Simulation summary

Calculations on Ti-substituted Pbca HfO2 (antipolar orthorhombic), Ti/(all cations) = 6.25% (epitaxially strained to the (001) plane of the polar phase at +1% biaxial strain, in its own lowest-energy orientation, single Hf30Ti2O64 SQS) with r²SCAN+rVV10 yield an average QTAIM atomic charge of Ti of 2.36 e, an average QTAIM atomic charge of Hf of 2.73 e and an average QTAIM atomic charge of O of -1.35 e.